DFT results

[DFT (r2SCAN)] HfWSi₂C₄ in P3m1, No. 156, Al_Si (site 1 of 2), 1 in 8: substitution energy = 0.34 eV
[hybrid DFT (HSE06)] MgIn7 in Fm-3m, Al substituting for Mg, 1 in 4: substitution energy = 0.83 eV
[SevenNet-0 (machine-learned potential)] ordered Sn₀.₂₅Si₀.₂₅Ge₀.₅ in P-4m2, No. 115, Ga_Si (site 1 of 2), 1 in 8: substitution energy = -0.13 eV
[r2SCAN+SOC] HfZr₂MoN₄ in P3m1, No. 156, C_N (next to 3 Hf and 3 Mo), 1 in 16: substitution energy = 0.61 eV
[rMS-RPBEl] fcc palladium, W_Pd, 1 in 27: substitution energy = -1.40 eV
[hybrid DFT (HSE06)] Mg6Pd2Cu in P-3m1, Au substituting for Cu, 1 in 4: substitution energy = -1.01 eV
[DFT (PBEsol)] ordered Mg₀.₁₂₅Cd₀.₈₇₅O in P3m1, No. 156, Au_Cd (site 2 of 3), 1 in 21: substitution energy = 3.21 eV
[hybrid DFT (HSE06)] V₃Ni₄Si₄ in Immm, No. 71, Ge_Si (8-fold site), 1 in 12 (remark: doubtful: it includes the strain energy of another functional's geometry): substitution energy = -1.45 eV
[hybrid DFT (HSE06)] La₂NiGeO₆ in C2/m, No. 12, Al_Ge, 1 in 4 (remark: not the ground state; doubtful: it includes the strain energy of another functional's geometry): substitution energy = -1.39 eV
[DFT (r2SCAN)] Zn₂BiVO₆ in P-1, No. 2, P_O (site 1 of 6), 1 in 24: substitution energy = 5.93 eV
[DFT (LDA)] AlB2-type zirconium boride in P6/mmm, No. 191, Ru_Zr, 1 in 8 (remark: doubtful: it includes the strain energy of another functional's geometry): substitution energy = 4.11 eV
[r2SCAN+rVV10] TiNb₃C₂As₂ in P3m1, No. 156, Zr_Ti, 1 in 4: substitution energy = -0.03 eV